Computed values

| crystal | space group | system | theory | result |
|---|---|---|---|---|
| Si7C | P3m1 | -1.6% uniaxial strain along [11-20] | PBE | a 3.678 Å; c-axis lattice parameter 12.24 Å; crystal density 2.443 g cm⁻³; nearest-neighbor distance averaged over all atoms 2.182 Å; min. C–1NN distance 1.918 Å; longest C–X distance (X = first-shell neighbor) 1.918 Å |
| Cd2Zn2Se3Te | Cm | -1.5% biaxial strain in the (001) plane | r²SCAN | a 15.40 Å; lattice parameter b 4.162 Å; c-axis lattice parameter 7.434 Å; crystal density 5.595 g cm⁻³; nearest-neighbor distance averaged over all atoms 2.538 Å; min. Zn–1NN distance 2.474 Å |